First-principles data

compound  symmetry  system  functional  remark  result
amorphous In-Ga-Zn oxide (In:Ga:Zn = 4:1:1)  -  O atom (bonded to 3 In; 2.58 Å from the defect) at interstitial H (charge -1; as H on metal; nearest metals In at 1.8 Å, In at 2.0 Å, In at 2.4 Å, In at 3.2 Å and In at 3.6 Å)  r²SCAN  not checked against measurements; a learned potential made the glass; the structure isn't a minimum in HSE06; usually not the lowest form at this charge; includes a lasting rearrangement of the glass; without the cell's charged background, about 0.2 eV higher per unit of positive charge; with the core hole its sign may differ  initial-state O 1s binding-energy shift (relative to its element's mean in the defect-free film) -0.22 eV; initial-state O 1s binding-energy shift (relative to the same atom without the defect) -0.28 eV
scandium substituted for aluminum at the coincidence interface of Al3Sc(111) and oxygen-terminated alpha-quartz SiO2(0001)  -  Γ = 1/0.87 nm⁻² (antisite atoms), 3:4 surface-cell registry, azimuthal rotation 30°, SiO2 strained 1.7% and 1.7%  r²SCAN  this method missed its lab check; an idealized interface, with no sites tried inside the SiO2; the partner has distorted; a lower structure may exist; the conductor would break within itself first; the fracture surfaces are metastable; the bare oxygen-rich face may have a lower form  Rice-Wang change in the work of separation per antisite atom (negative if embrittling) (antisite atom on the Al3Sc fracture surface) 1.07 eV; change in the work of separation per area (antisite atom on the Al3Sc fracture surface) 0.20 J/m²
the gas-phase ion-pair formation e⁻ + CH2(SiMe3)2 → CH2SiMe3⁻ + SiMe3⁺ + e⁻  -  parent molecule: bis(trimethylsilyl)methane  r2SCAN-D4//ωB97X-D3(BJ)  not checked against measurements  thermochemical threshold energy at 0 K 9.22 eV
monoclinic Hf0.5Zr0.5O2 of space group P21/c doped with Y (12.5% of cation sites) and Ge (6.25% of cation sites), compensated by vacancies on 3.12% of O sites  -  zero pressure, one Hf13Zr13Y4Ge2O62 SQS  HSE06 on r2SCAN+rVV10 geometries  not checked against measurements  highest filled level relative to the polar Pca21 phase's (aligned at the anions) 0.08 eV; lowest empty level relative to the polar Pca21 phase's (aligned at the anions) -0.10 eV
gaseous Sn(OMe)3⁺  -  cation of: trimethoxotin  ωB97M-V//ωB97X-D3(BJ)  -  ground-state spin multiplicity 1
W2C  P-31m  Ti migration by the vacancy mechanism, on W's site, paired with a vacancy of W, rich limits set by the pure elements or spontaneous vacancies, ignoring other compounds  optB86b-vdW on r2SCAN geometries  the same calculation in r2SCAN missed its lab check; diffusion in real samples may be far faster  activation energy of diffusion with equilibrium vacancies (W-rich) 4.64 eV; activation energy of diffusion with equilibrium vacancies (C-rich) 4.57 eV
aqueous Si-Si bond oxidation reaction SiH(SiH3)2-SiH3 + H2SO5 (cluster model of silicon)  -  3 extra waters included explicitly, relative to the preassociated etchant at 1 M, single-step oxidation path  r2SCAN-D4/SMD//B3LYP-D4  this method missed its lab check; the change with temperature is unreliable  log10 of the Eyring rate per bond in s⁻¹ (80 °C, 1 mol/L of preassociated etchant) -0.6; log10 of the Eyring rate per bond in s⁻¹ (130 °C, 1 mol/L of preassociated etchant) 0.0
4H-CSi  P63mc  chlorine–vacancy complex (Cl(C)–V(C)), both on k sites of C, spin moment 0 μB in charge state +3 and 1 μB in charge state +2, metastable in charge state +3  HSE  such barriers missed their lab check, and real ones can be far lower  Marcus capture barrier (electron capture at charge +3) 1.00 eV; classical capture barrier from the configuration-coordinate curves (hole capture at charge +2) 0.09 eV; Marcus capture barrier (hole capture at charge +2) 0.06 eV
lone Fe atom on a substrate-free pristine GaSe single layer  -  as adsorbed  r2SCAN+rVV10  this method missed its lab check  distance from the sheet's mid-plane 3.98 Å
ZnTe  F-43m  interstitial Ni  HSE  a lower state may be missing; this method missed its lab check  highest stable charge 1 e; lowest stable charge 0.00 e
cubic O3Y2  -  aluminum at an interstitial site (Al(i)), chemical potentials referenced to the elemental phases  rev-vdW-DF2 with HSE06 band edges  a lower state may be missing; an unsure finite-size correction; not checked against measurements  formation energy with Fermi level in mid gap -0.17 eV; most stable charge with Fermi level in mid gap 3 e
monoclinic HfO2  P21/c  interstitial B, charge +2, spin 1/2, about C1 symmetry, nucleus: Hf with 7 O at 2.01 to 2.32 Å, 4.5 Å from the atom with the most spin  PBEsol on HSE06 geometries  this charge is never the stable one  net spin on the atom (in its Voronoi cell) 0.012 electrons
amorphous form of InGaZnO4  -  O atom (bonded to 1 Ga and 2 Zn; 3.30 Å from the defect) at interstitial H (charge -1; as a hydroxyl; nearest metals Ga at 2.6 Å, Zn at 2.6 Å, Zn at 2.7 Å, In at 3.0 Å and Ga at 3.2 Å)  r²SCAN  such values missed their lab check; a learned potential made the glass; it may ionize in a larger cell; metals trap two of the electrons, and in HSE06 such forms are almost never as stable as charge +1; includes a lasting rearrangement of the glass  quadrupole coupling C_Q of ¹⁷O -4.06 MHz; field-gradient asymmetry η 0.73
the gas-phase reaction WCl5(NMe2) → WCl5 + NMe2  -  -  a collision-limit estimate on CCSD(T)//PBE0-D3(BJ)  not checked against measurements; spin-orbit coupling is treated only roughly  log10 of an upper bound on the high-pressure rate constant in s⁻¹ (200 °C) -4.9; log10 of an upper bound on the high-pressure rate constant in s⁻¹ (300 °C) -0.7; log10 of an upper bound on the high-pressure rate constant in s⁻¹ (400 °C) 2.2
cubic diamond (C)  -  nitrogen at an interstitial site (N(i)), charge 0, spin 1/2, about C2v symmetry, nucleus: N with 3 C at 1.27 to 1.38 Å, part of the defect, 1.27 Å from the atom with the most spin  HSE  -  principal ¹⁴N hyperfine value (smallest in size) -8.55 MHz; principal ¹⁴N hyperfine value (middle in size) -10.3 MHz; principal ¹⁴N hyperfine value (largest in size) -11.4 MHz; core-polarization part of the isotropic ¹⁴N hyperfine coupling 0.62 MHz
PtAl  P213  free-standing 1.18 nm diameter [111] nanowire, 64 atoms per repeat, as Al32Pt32, 300 K, current along the wire  PBEsol on rescaled r2SCAN geometries  not checked against measurements; the k-mesh may miscount a channel  ballistic conductance 3.32 G₀; ballistic conductance per cross-sectional area 0.235 ×10¹⁵ S/m²; ratio to the bulk's ballistic conductance per area 1.13; ratio to the bulk's conductivity (at the same constant relaxation time) 0.439
a-InGaZnO (In:Ga:Zn = 2:2:1)  -  Zn atom (bonded to 5 O; 3.69 Å from the defect) at interstitial H (charge -1; as H on metal; nearest metals Ga at 1.8 Å, Zn at 1.9 Å, In at 2.0 Å, Ga at 3.3 Å and Zn at 3.7 Å)  HSE06 on r2SCAN geometries  such values missed their lab check; a learned potential made the glass; usually not the lowest form at this charge  quadrupole coupling C_Q of ⁶⁷Zn 8.8 MHz
vapor-phase conversion of Zn(CH3)2 and Si2H6 into ZnH(CH3) and CH3SiH2SiH3 by exchange of ligands  -  -  ωB97M-V//ωB97X-D3(BJ)  -  Eckart tunneling factor at the highest transition state (100 °C) 1.1; Eckart tunneling factor at the highest transition state (200 °C) 1.1; Eckart tunneling factor at the highest transition state (300 °C) 1; Eckart tunneling factor at the highest transition state (400 °C) 1
Cu4S3Tl  P4/mmm  geometry optimized at the r²SCAN level  r2SCAN + Boltzmann transport with a constant mean free path  this method missed its lab check; so anisotropic that a polycrystal's value can lie far from the mean  ordinary weak-field Hall coefficient at 295 K (negative if electron-like) (field along a) 6.15 ×10⁻¹⁰ m³/C; ordinary weak-field Hall coefficient at 295 K (negative if electron-like) (field along c) 7.62 ×10⁻¹⁰ m³/C; ordinary weak-field Hall coefficient at 295 K (negative if electron-like) (averaged over directions) 6.64 ×10⁻¹⁰ m³/C
germanium (space group Fd-3m) with a substitutional bismuth concentration of 1.4×10²¹ atoms/cm³ (3.12 at.%)  -  neutral dopants arranged periodically, fixed undoped r2SCAN cell, without spin-orbit interaction, Ec evaluated at L  HSE06 on r2SCAN geometries  not checked against measurements; the band edge that is followed isn't the host's outermost in this method  calculated band gap of the undoped host 0.733 eV
wurtzite AlN  P63mc  interstitial C, charge -2, no free-carrier scattering, 1e20 defects/cm³, 300 K, relaxation-time approximation  HSE06 (partly with r2SCAN force constants) + T-matrix and Boltzmann transport  the same calculation in r2SCAN missed its lab check on dopants that give free carriers; the defect's scattering is probably a little low; from a small supercell, whose images affect the defect strongly  phonon frequency (below which 50% of the heat is carried) 3.1 THz; phonon mean free path (below which 50% of the heat is carried) 510 nm
Rh–Os pair (neutral atoms, isolated)  -  lowest state found, head-on (180° c.m. scattering), c.m. energies  scalar-relativistic r2SCAN  not checked against measurements; lacks spin-orbit coupling, which matters here  distance of closest approach (at 1 eV) 1.760 Å; distance of closest approach (at 3 eV) 1.694 Å; distance of closest approach (at 10 eV) 1.558 Å; distance of closest approach (at 30 eV) 1.389 Å; distance of closest approach (at 100 eV) 1.169 Å
individual Cu atom on free-standing graphene with a pore-6 defect (six atoms of one ring removed), its 6 edge atoms each decorated with a single H  -  -  RPBE on r2SCAN+rVV10 geometries  the same calculation in r2SCAN+rVV10 missed its lab check  binding energy (at its deepest site, against the free atom, positive if bound) 0.25 eV; energy relative to an adatom on the pristine sheet (at its deepest site) -0.36 eV
F-terminated amorphous SiO2 (4.1 F nm⁻²)  -  C atom (in C3H6O; bonded to O and 2 C, and to O of the surface) of reacted acetone (inserted into a surface Si-O bond), surface coverage 0.69 nm⁻²  r2SCAN ΔSCF on r2SCAN+rVV10 geometries  its lab check passed, but had no case like this; one small patch, and a learned potential made the glass; the surface is metastable, as it has a lower form; other products may be lower  core-level C 1s binding energy (from the vacuum level of the adsorbate-free surface, calibrated to one measured line) 294.47 eV
a-InGaZnO (In:Ga:Zn = 3:1:1)  -  In atom (bonded to 6 O; to 5 O without the defect; 2.70 Å from the defect) at interstitial H (charge -1; as a hydroxyl; nearest metals In at 2.7 Å, In at 2.8 Å, In at 2.9 Å, In at 3.0 Å and Zn at 3.1 Å)  r²SCAN  such values missed their lab check, which had only other elements; a learned potential made the glass; metals trap two of the electrons, and in HSE06 such forms are almost never as stable as charge +1; includes a lasting rearrangement of the glass  quadrupole coupling C_Q of ¹¹⁵In 199 MHz; field-gradient asymmetry η 0.31
Nb  Im-3m  Ru on Nb's site  GGA-PBEsol  this method makes the host too soft in shear; a doubtful electronic state; this method missed its lab check  change in formation energy at a hydrostatic volume change of -1.5% -90 meV; change in formation energy at a hydrostatic volume change of +1.5% 88 meV; change in formation energy at -2% biaxial strain in the (110) plane -51 meV; change in formation energy at +2% biaxial strain in the (110) plane 73 meV; change in formation energy at -1% strain under uniaxial stress along [100] -19 meV; change in formation energy at +1% strain under uniaxial stress along [100] 18 meV
perovskite SrTiO3 with 1 La_Sr and 1 Na_Sr substitutions in 8 formula units  -  most stable configuration found, fully relaxed, P-4m2 symmetry, pseudocubic a ≤ b ≤ c  DFT-LDA  the same calculation in r2SCAN+rVV10 missed its lab check; functionals disagree on whether it's polar; omits the quantum motion that keeps real SrTiO3 non-polar  soft-mode frequency along a 50 cm-1; soft-mode frequency along b 50 cm-1; soft-mode frequency along c 66 cm-1; soft-mode share of the ionic permittivity along a 0.47; soft-mode share of the ionic permittivity along b 0.47; soft-mode share of the ionic permittivity along c 0.13
a-InGaZnO (In:Ga:Zn = 2:1:2)  -  O atom (bonded to 3 In and 1 Ga at 1.90 to 2.24 Å), defect-free, melt-quenched sample 3  r²SCAN  such values missed their lab check; a learned potential made the glass  quadrupole coupling C_Q of ¹⁷O -1.86 MHz; field-gradient asymmetry η 0.54
Ag2GeLi  Fm-3m  -  GGA-PBEsol  not checked against measurements  Fermi surface area summed over both spins 26.2 Å⁻²; mean Fermi velocity 10.5 ×10⁵ m/s; density of states at the Fermi level 0.244 states/(eV atom)
Tc–Lu pair (neutral atoms, isolated)  -  lowest state found, head-on (180° c.m. scattering), c.m. energies  scalar-relativistic LDA  not checked against measurements  distance of closest approach (at 1000 eV) 0.700 Å; distance of closest approach (at 3000 eV) 0.519 Å
Mo interstitial in a-Ta50C25N25  -  initially placed in the largest voids and relaxed, averaged over sites  r²SCAN  a learned potential made the glass  Bader charge of Mo (at the easiest hop's saddle) 0.61 e; Bader volume of Mo (at the easiest hop's saddle) 15.0 Å³; magnetic moment of Mo (at the easiest hop's saddle) 0.0 μB; distance from Mo to its nearest atom (at the easiest hop's saddle) 2.06 Å
Cl-loss channel forming InClI⁻ in DEA to gaseous InCl2I  -  -  B2GP-PLYP-D3(BJ)//ωB97X-D3(BJ)  not checked against measurements  thermochemical threshold energy at 0 K 0.25 eV